Na1 Rb1 S1 (space group F$\bar{4}$3m) | GGA-PBEsol | formation energy per atom: -0.96 eV atom⁻¹
TaAsO5 (space group P4/nmm) | r²SCAN | formation energy per atom: -2.21 eV atom⁻¹
Al1 Ba1 O6 Sr1 Ta1 (space group F$\bar{4}$3m) | r²SCAN | formation energy per atom: -3.37 eV atom⁻¹
Cs2K2ZnP2 (space group R-3m) | SOGGA | formation energy per atom: -0.30 eV atom⁻¹